We ran DFT (r2SCAN) on Ca4 Ge1 S5 in I4 and found that its highest phonon frequency is 342 cm-1, its highest longitudinal phonon frequency at gamma is 342 cm-1, its mean phonon frequency is 187 cm-1, its Debye temperature of the mean phonon frequency is 359 K, its widest phonon gap is 0 cm-1 and its zero point energy is 34.8 meV/atom.

When Zr2Ge in P-62m is calculated with DFT (r2SCAN), the highest phonon frequency is 300 cm-1, the mean phonon frequency is 169 cm-1, the Debye temperature of the mean phonon frequency is 323 K, the widest phonon gap is 22 cm-1, the zero point energy is 31.4 meV/atom and the isochoric specific heat at 298 K is 0.276 J/(g K).

When Al10 Mg1 O16 in R3m is calculated with DFT (r2SCAN), the highest phonon frequency is 927 cm-1, the highest longitudinal phonon frequency at gamma is 927 cm-1, the mean phonon frequency is 493 cm-1, the Debye temperature of the mean phonon frequency is 945 K, the widest phonon gap is 0 cm-1 and the zero point energy is 91.6 meV/atom.

We ran DFT (r2SCAN) on RhZn in Pm-3m and found that its highest phonon frequency is 256 cm-1, its mean phonon frequency is 169 cm-1, its Debye temperature of the mean phonon frequency is 323 K, its widest phonon gap is 0 cm-1, its zero point energy is 31.3 meV/atom and its isochoric specific heat at 298 K is 0.279 J/(g K).

When Ba1 O3 Pd1 in P6₃cm is calculated with DFT (r2SCAN), the highest phonon frequency is 618 cm-1, the highest longitudinal phonon frequency at gamma is 617 cm-1, the mean phonon frequency is 323 cm-1, the Debye temperature of the mean phonon frequency is 619 K, the widest phonon gap is 29 cm-1 and the zero point energy is 60.0 meV/atom.

We ran r²SCAN+U on dolomite-type CaCo(CO₃)₂ and found that its highest phonon frequency is 1555 cm-1, its highest longitudinal phonon frequency at gamma is 1555 cm-1, its mean phonon frequency is 555 cm-1, its Debye temperature of the mean phonon frequency is 1066 K, its widest phonon gap is 304 cm-1 and its zero point energy is 103.3 meV/atom.

When Ca2Al2O5 in Fmmm is calculated with DFT (r2SCAN), the highest phonon frequency is 905 cm-1, the highest longitudinal phonon frequency at gamma is 905 cm-1, the mean phonon frequency is 403 cm-1, the Debye temperature of the mean phonon frequency is 773 K, the widest phonon gap is 0 cm-1 and the zero point energy is 74.9 meV/atom.

We ran r²SCAN+rVV10 on F2 I2 O6 Sn1 in P2₁ and found that its highest phonon frequency is 858 cm-1, its highest longitudinal phonon frequency at gamma is 858 cm-1, its mean phonon frequency is 345 cm-1, its Debye temperature of the mean phonon frequency is 661 K, its widest phonon gap is 115 cm-1 and its zero point energy is 64.1 meV/atom.

When Cu1 In1 Sr1 Te3 in P2₁/m is calculated with r²SCAN+rVV10 (remark: may be too low, without LO-TO splitting), the highest phonon frequency is 179 cm-1.

We ran DFT (r2SCAN) on Ca2 Mg1 O3 in P3̄m1 and found that its highest phonon frequency is 613 cm-1, its highest longitudinal phonon frequency at gamma is 613 cm-1, its mean phonon frequency is 318 cm-1, its Debye temperature of the mean phonon frequency is 611 K, its widest phonon gap is 0 cm-1 and its zero point energy is 59.2 meV/atom.

We ran DFT (r2SCAN) on double perovskite Ba2ScNbO6 in Fm-3m and found that its highest phonon frequency is 794 cm-1, its mean phonon frequency is 300 cm-1, its Debye temperature of the mean phonon frequency is 575 K, its widest phonon gap is 175 cm-1, its zero point energy is 55.7 meV/atom and its isochoric specific heat at 298 K is 0.402 J/(g K).

We ran DFT (r2SCAN) on NbS in P-6m2 and found that its highest phonon frequency is 387 cm-1, its mean phonon frequency is 247 cm-1, its Debye temperature of the mean phonon frequency is 474 K, its widest phonon gap is 49 cm-1, its zero point energy is 45.9 meV/atom and its isochoric specific heat at 298 K is 0.351 J/(g K).

We ran DFT (r2SCAN) on As2 Cs2 O6 Sn1 in P3̄m1 and found that its highest phonon frequency is 746 cm-1, its mean phonon frequency is 302 cm-1, its Debye temperature of the mean phonon frequency is 580 K, its widest phonon gap is 76 cm-1, its zero point energy is 56.2 meV/atom and its isochoric specific heat at 298 K is 0.351 J/(g K).

We ran r²SCAN+rVV10 on C₁₄H₂₄Cl₁₂MnN₈Nb₆ in Fm3̄m and found that its highest phonon frequency is 3173 cm-1, its highest longitudinal phonon frequency at gamma is 3173 cm-1, its mean phonon frequency is 908 cm-1, its Debye temperature of the mean phonon frequency is 1742 K, its widest phonon gap is 853 cm-1 and its zero point energy is 168.8 meV/atom.

When O6 Ru1 Te1 Zn1 in P4₂nm is calculated with DFT (r2SCAN), the highest phonon frequency is 762 cm-1, the mean phonon frequency is 384 cm-1, the Debye temperature of the mean phonon frequency is 738 K, the widest phonon gap is 44 cm-1, the zero point energy is 71.5 meV/atom and the isochoric specific heat at 298 K is 0.426 J/(g K).

When CuTi2O5 in C2/c is calculated with DFT (r2SCAN), the highest phonon frequency is 907 cm-1, the highest longitudinal phonon frequency at gamma is 904 cm-1, the mean phonon frequency is 371 cm-1, the Debye temperature of the mean phonon frequency is 712 K, the widest phonon gap is 0 cm-1 and the zero point energy is 69.0 meV/atom.

When Ga1 O6 Sm3 in Cmc2₁ is calculated with DFT (r2SCAN), the highest phonon frequency is 670 cm-1, the highest longitudinal phonon frequency at gamma is 668 cm-1, the mean phonon frequency is 317 cm-1, the Debye temperature of the mean phonon frequency is 607 K, the widest phonon gap is 34 cm-1 and the zero point energy is 58.9 meV/atom.

When CoTiF6 in R-3 is calculated with r²SCAN+U, the highest phonon frequency is 713 cm-1, the highest longitudinal phonon frequency at gamma is 713 cm-1, the mean phonon frequency is 296 cm-1, the Debye temperature of the mean phonon frequency is 568 K, the widest phonon gap is 87 cm-1 and the zero point energy is 55.1 meV/atom.

We ran DFT (r2SCAN) on Ba1 Mg1 S3 Zn1 in Cmcm and found that its highest phonon frequency is 364 cm-1, its highest longitudinal phonon frequency at gamma is 364 cm-1, its mean phonon frequency is 183 cm-1, its Debye temperature of the mean phonon frequency is 352 K, its widest phonon gap is 0 cm-1 and its zero point energy is 34.1 meV/atom.

When Zn5SeS4 in P3m1 is calculated with DFT (r2SCAN), the highest phonon frequency is 340 cm-1, the highest longitudinal phonon frequency at gamma is 340 cm-1, the mean phonon frequency is 200 cm-1, the Debye temperature of the mean phonon frequency is 383 K, the widest phonon gap is 21 cm-1 and the zero point energy is 37.1 meV/atom.

We ran DFT (r2SCAN) on AlSiO3 in P-31m and found that its highest phonon frequency is 997 cm-1, its highest longitudinal phonon frequency at gamma is 997 cm-1, its mean phonon frequency is 520 cm-1, its Debye temperature of the mean phonon frequency is 998 K, its widest phonon gap is 67 cm-1 and its zero point energy is 96.8 meV/atom.

We ran r²SCAN+rVV10 on Na3 Sb1 Se3 in P2₁3 and found that its highest phonon frequency is 236 cm-1, its highest longitudinal phonon frequency at gamma is 236 cm-1, its mean phonon frequency is 123 cm-1, its Debye temperature of the mean phonon frequency is 236 K, its widest phonon gap is 12 cm-1 and its zero point energy is 22.9 meV/atom.

When Au2InGaSe4 in I-4 is calculated with r²SCAN+rVV10 (remark: has imaginary modes; may be too low, without LO-TO splitting), the highest phonon frequency is 245 cm-1.

We ran DFT (r2SCAN) on O10 Si3 Sr1 Y2 in P1̄ and found that its highest phonon frequency is 1093 cm-1, its highest longitudinal phonon frequency at gamma is 1093 cm-1, its mean phonon frequency is 447 cm-1, its Debye temperature of the mean phonon frequency is 858 K, its widest phonon gap is 115 cm-1 and its zero point energy is 83.1 meV/atom.

When Co1 Cu2 F6 in Cc is calculated with r²SCAN+U, the highest phonon frequency is 612 cm-1, the highest longitudinal phonon frequency at gamma is 612 cm-1, the mean phonon frequency is 266 cm-1, the Debye temperature of the mean phonon frequency is 511 K, the widest phonon gap is 22 cm-1 and the zero point energy is 49.5 meV/atom.

When LaSb5O12 in R-3m is calculated with DFT (r2SCAN), the highest phonon frequency is 827 cm-1, the highest longitudinal phonon frequency at gamma is 811 cm-1, the mean phonon frequency is 364 cm-1, the Debye temperature of the mean phonon frequency is 698 K, the widest phonon gap is 52 cm-1 and the zero point energy is 67.7 meV/atom.

We ran r²SCAN+U on Mn1 O2 in P4₂/m and found that its highest phonon frequency is 800 cm-1, its mean phonon frequency is 448 cm-1, its Debye temperature of the mean phonon frequency is 859 K, its widest phonon gap is 23 cm-1, its zero point energy is 83.3 meV/atom and its isochoric specific heat at 298 K is 0.584 J/(g K).

When KNaThF6 in P-3 is calculated with DFT (r2SCAN), the highest phonon frequency is 482 cm-1, the highest longitudinal phonon frequency at gamma is 482 cm-1, the mean phonon frequency is 222 cm-1, the Debye temperature of the mean phonon frequency is 426 K, the widest phonon gap is 8 cm-1 and the zero point energy is 41.3 meV/atom.

We ran DFT (r2SCAN) on BaB2Se6 in Cmce and found that its highest phonon frequency is 662 cm-1, its highest longitudinal phonon frequency at gamma is 648 cm-1, its mean phonon frequency is 232 cm-1, its Debye temperature of the mean phonon frequency is 446 K, its widest phonon gap is 247 cm-1 and its zero point energy is 43.2 meV/atom.

We ran r²SCAN+rVV10 on SnSbSe3 in P21/m and found that its highest phonon frequency is 210 cm-1, its mean phonon frequency is 106 cm-1, its Debye temperature of the mean phonon frequency is 204 K, its widest phonon gap is 0 cm-1, its zero point energy is 19.8 meV/atom and its isochoric specific heat at 298 K is 0.255 J/(g K).

We ran DFT (r2SCAN) on Bi1 Ga1 O6 Se1 in P3̄1c and found that its highest phonon frequency is 716 cm-1, its mean phonon frequency is 376 cm-1, its Debye temperature of the mean phonon frequency is 721 K, its widest phonon gap is 28 cm-1, its zero point energy is 69.9 meV/atom and its isochoric specific heat at 298 K is 0.367 J/(g K).

When Ag1 Ba2 F8 in Immm is calculated with DFT (r2SCAN), the highest phonon frequency is 603 cm-1, the highest longitudinal phonon frequency at gamma is 597 cm-1, the mean phonon frequency is 218 cm-1, the Debye temperature of the mean phonon frequency is 418 K, the widest phonon gap is 99 cm-1 and the zero point energy is 40.5 meV/atom.